First-principles data

With MACE-MPA-0 (machine-learned potential), we obtain for TiZnB [P-3m1] a G_H of 57.52 GPa, a polycrystalline Young's modulus (Hill) of 148.9 GPa, an elastic tensor component C11 of 253.4 GPa, an elastic tensor component C12 of 69.65 GPa, an elastic tensor component C13 of 67.13 GPa and an elastic tensor component C33 of 185.7 GPa.
Calculations on BaGaSi [P-6m2] (at the lattice parameters of BaCuSi) with DFT (PBEsol) yield an intrinsic resistivity at 300 K of 95 μΩ-cm.
Calculations on Cd3Hg3Se2Te4 [Cm] (+2.4% axial strain in the [010] direction) with Stillinger-Weber (force field) yield a ΔE vs. the undeformed cell of 2.982 meV per atom and an applied uniaxial stress (σ > 0 for tension) of 1.247 GPa.
With DFT (r2SCAN), we obtain for PtCo2Pd [P4mm] (at the lattice parameters of FeCo2Pd) (remark: doubtful: it relaxed to a cell whose proportions differ from the given one's by over 8%) a wavenumber of the lowest-lying optical phonon at the Brillouin zone centre (negative if imaginary) of 118.4 cm⁻¹.
With DFT (r2SCAN), we obtain for Ti2Ag4Ni2B [I4/mmm] a magnetization M of 0.5 μB/atom.
With hybrid DFT (HSE06), we obtain for Ag5In [P-62m] a cell volume per atom of 18 Å³ per atom.
With rVV10, we obtain for Sn7GeAs8Se8 [P2] (under an applied pressure of 4 GPa) a cell volume per atom of 27 Å³ per atom.
With rSCAN, we obtain for Pd5InSe [P4/mmm] a calculated band gap of 0.0 eV.
Calculations on YGaO2Se [P4mm] with DFT (PBEsol) (remark: doubtful) yield a ⟨ε_∞⟩ of 5.691 and a long-wavelength refractive index n_∞ averaged over polarisation directions of 2.386.
Calculations on TlSbF6 [R-3] with hybrid DFT (HSE06) yield a θ_D^el of 126.9 K.
With PET-MAD-S 1.6+D3(BJ) (machine-learned potential), we obtain for BaCu2GeSe4 [I222] (+1.5% biaxial strain in (001), no Poisson relaxation) (remark: without LO-TO splitting) an ω_max(Γ) of 268 cm⁻¹.
Calculations on Mo2NiRh [Pmm2] with vdW-DF2 (remark: doubtful: it includes the strain energy of another functional's geometry) yield a formation energy of 0.0 eV per atom.
Calculations on wolframite-type InNbO4 (+1.5% shear deformation between [100] and [010]) with LAK yield a calculated band gap of 4.0 eV.
Calculations on Ti3VCr2N6 [C2/m] with DFT (LDA) (remark: doubtful) yield a density of states N(E) averaged over approximately E_F ± 0.4 eV of 0.699 states/eV per atom, a spin polarization near the Fermi level of 8.13 % and a maximum site-projected spin moment of 1.641 Bohr magnetons.
With DFT (PBEsol), we obtain for CoSnO2 [P63/mmc] an elastic tensor component C33 of 315.7 GPa, an elastic tensor component C44 of 31.15 GPa, a ν_VRH of 0.335, a longitudinal acoustic velocity (polycrystalline average) of 5.819 km/s, a shear sound speed (polycrystalline) of 2.899 km/s and a θ_D^el of 421.8 K.
Calculations on Ta2WTi [Fm-3m] (at the lattice parameters of Ta2WCu) with DFT (LDA) yield a wavenumber of the lowest-lying optical phonon at the Brillouin zone centre (negative if imaginary) of 141.8 cm⁻¹.
With DFT (PBEsol), we obtain for Zr2Ge [I4/mcm] (remark: without LO-TO splitting) an ω_max(Γ) of 268 cm⁻¹.
Calculations on RuPd5GeSi2 [Amm2] with hybrid DFT (HSE06) yield a cell volume per atom of 14 Å³ per atom.
Calculations on CdHg4Se3Te2 [Imm2] ((001) biaxial strain, ε = -0.8%) with SOGGA (remark: without LO-TO splitting) yield an ω_max(Γ) of 174 cm⁻¹.
Calculations on γ′-Ni3Al [Pm-3m] ((110) biaxial strain, ε = +3.6%) with EAM (force field) (remark: without LO-TO splitting) yield an ω_max(Γ) of 373 cm⁻¹.
Calculations on RbReCl6 [R-3] with DFT (r2SCAN) (remark: without LO-TO splitting) yield an ω_max(Γ) of 372 cm⁻¹.
Calculations on CsRbSrSe2O8 [R3m] with MACE-MPA-0 (machine-learned potential) yield a highest zone-center phonon frequency of the computed cell of 832.6 cm⁻¹.
With DFT (r2SCAN), we obtain for BeZn3Te4 [P-43m] a D_calc of 5.495 g/cm^3, an average nearest-neighbour interatomic distance of 2.544 Å, a unit-cell parameter a of 6.002 Å, a mean bond length at the Zn site for 4-fold coordination of 2.638 Å and a mean bond length at the Be site for 4-fold coordination of 2.488 Å.
Calculations on CrMoSi4C6 [P3m1] with PET-OMat-S (machine-learned potential) (remark: without LO-TO splitting) yield an ω_max(Γ) of 789 cm⁻¹.
With r2SCAN-L, we obtain for Sc2Ni3Rh3B4 [Cmmm] a formation energy of -0.5 eV per atom.
With DFT (PBEsol), we obtain for Ra4AsP3H4 [R3m] (remark: doubtful) a static dielectric constant of 16.
Calculations on Sn2S3 [C2/m] with optPBE-vdW yield a density of states N(E) averaged over approximately E_F ± 0.4 eV of 0.429 states/eV per atom.
With PET-OMAD-S (machine-learned potential), we obtain for ZrTi5N6 [P-3m1] a wavenumber of the lowest-lying optical phonon at the Brillouin zone centre (negative if imaginary) of 111.7 cm⁻¹.
With HSEsol, we obtain for Ga4NP3 [Pmm2] (remark: without LO-TO splitting) an ω_max(Γ) of 581 cm⁻¹.
Calculations on SrCaRu2P2 [Imma] with DFT (PBEsol) yield a shear sound speed (polycrystalline) of 2.698 km/s and a θ_D^el of 315.9 K.
Calculations on HfSSe [P3m1] (under an applied pressure of 2 GPa) with PET-OMat-S+D3(BJ) (machine-learned potential) yield a wavenumber of the lowest-lying optical phonon at the Brillouin zone centre (negative if imaginary) of 21.74 cm⁻¹.
Calculations on MgCd2HgS4 [Pm] (+2.4% axial strain in the [001] direction) with DFT (PBEsol) yield a wavenumber of the lowest-lying optical phonon at the Brillouin zone centre (negative if imaginary) of 29.41 cm⁻¹.